{"formula": "amorphous In-Ga-Zn oxide (In:Ga:Zn = 1:3:6)", "case": "O atom (bonded to 1 Ga and 3 Zn at 1.92 to 2.04 Å), defect-free, quenched sample 1", "xc": "HSE06 on r2SCAN geometries", "remark": "such values missed their lab check; a learned potential made the glass", "¹⁷O quadrupole coupling C_Q (eQV_zz/h) [MHz]": -2.58}
{"formula": "a-InGaZnO4 at a low density of 4.75 g/cm³", "case": "O atom (bonded to 2 In and 1 Ga; 3.64 Å from the defect) at an O vacancy holding one H (charge +1; as H on metal; the missing O was bonded to 3 In; nearest metals In at 2.2 Å, In at 2.2 Å, In at 3.0 Å, Zn at 3.2 Å and In at 3.7 Å)", "xc": "HSE06 on r2SCAN geometries", "remark": "such values missed their lab check; a learned potential made the glass; the sign means little, as η is near 1", "¹⁷O quadrupole coupling C_Q (eQV_zz/h) [MHz]": 4.12}
{"formula": "amorphous oxide with a metal composition of In:Ga:Zn = 2:1:1", "case": "O atom (bonded to 1 In, 1 Ga and 2 Zn; 2.97 Å from the defect) at an O vacancy holding two H (charge +2; as one H on metal and a hydroxyl; the missing O was bonded to 2 In and 2 Zn; nearest metals Zn at 1.9 Å, In at 2.2 Å, In at 2.2 Å, Zn at 2.6 Å and Zn at 3.5 Å)", "xc": "LAK on r2SCAN geometries", "remark": "such values missed their lab check; a learned potential made the glass", "¹⁷O quadrupole coupling C_Q (eQV_zz/h) [MHz]": 0.88}
{"formula": "amorphous oxide with a metal composition of In:Ga:Zn = 1:3:2", "case": "O atom (bonded to 3 Ga at 1.86 to 1.89 Å) (the lower in coupling of 2 such), melt-quench model no. 4, without defects", "xc": "HSE06 on r2SCAN geometries", "remark": "such values missed their lab check; a learned potential made the glass", "¹⁷O quadrupole coupling C_Q (eQV_zz/h) [MHz]": 6.22}